Simulation summary

Q: What does LDA give for Hf₀.₅Zr₀.₅O₂:(Y,V) in the polar Pca2₁ phase, on 9.38% and 9.38% of cation sites respectively (unstressed, one Hf₁₃Zr₁₃Y₃V₃O₆₄ special quasi-random structure, single-domain, long axis labelled 1, positive 3 along the polarization relative to the fluorite parent phase) (remark: not checked against measurements; uncertain, as one strain is very soft)?
A: The piezo coefficient d31 is -0.1 pm/V, the piezo coefficient d32 is -2.7 pm/V, the piezo coefficient d15 is -8.2 pm/V and the piezo coefficient d24 is 11.0 pm/V.

Task: estimate the r2SCAN+rVV10 result for La,Ti-codoped polar orthorhombic (Pca2_1) Hf₀.₅Zr₀.₅O₂ with La on 12.5% and Ti on 6.25% of the cation sites and compensating vacancies on 3.12% of the O sites (unstressed, one Hf₁₃Zr₁₃La₄Ti₂O₆₂ special quasi-random structure, single-domain, long axis labelled 1, positive 3 along the polarization relative to the fluorite parent phase) (remark: not checked against measurements).
Answer: piezo coefficient d31 3.0 pm/V, piezo coefficient d32 -2.2 pm/V, piezo coefficient d15 4.2 pm/V and piezo coefficient d24 13.6 pm/V